{"compound": "CoCrF5", "space_group": "Immm", "method": "r2SCAN+U shifted to the HSE06 gap", "onset of direct absorption at 1 per μm [eV]": 5.56, "theoretical onset above band gap [eV]": 0.64, "onset of direct absorption at 10 per μm [eV]": 6.40, "direct absorption at 589 nm [per μm]": 0.00, "efficiency of an ideal solar cell 0.5 μm thick by direct absorption [%]": 0.0}
{"compound": "triclinic KCu2InCl8", "space_group": "P-1, No. 2", "method": "r2SCAN+rVV10 shifted to the HSE06 gap", "onset of direct absorption at 1 per μm [eV]": 3.04, "theoretical onset above band gap [eV]": 0.14, "onset of direct absorption at 10 per μm [eV]": 3.18, "direct absorption at 589 nm [per μm]": 0.00, "efficiency of an ideal solar cell 0.5 μm thick by direct absorption [%]": 4.4}